DFT results

1. Al$_{2}$Mo$_{3}$O$_{12}$ in P2$_{1}$/c, on the r2SCAN+D4 structure: r²SCAN (remark: of the electrons alone, at long wavelengths) RI 1.76, birefringence 0.0216
2. wurtzite CdS in P6$_{3}$mc, on the r2SCAN+rVV10 structure: r²SCAN+rVV10 with independent particles and HSE06's gap, at 589 nm RI 2.47, birefringence 0.00350; vs measured: refractive index = 2.529 (wurtzite), size of the birefringence = 0.018 (single crystal, at 650 nm)
3. ZrO2 in P42/nmc: HSEsol (remark: of the electrons alone, at long wavelengths) RI 2.19, birefringence 0.0884; vs measured: ZrO2 (baddeleyite, P21/c): size of the birefringence = 0.07 (single crystal, at 589 nm); ZrO2 (tetragonal, P42/nmc): refractive index = 2.05 (film, visible region, approximate)
4. beta-Mg$_{2}$Si: BLYP (remark: of the electrons alone, at long wavelengths) RI 3.91, birefringence 0.000; vs measured: refractive index = 3.65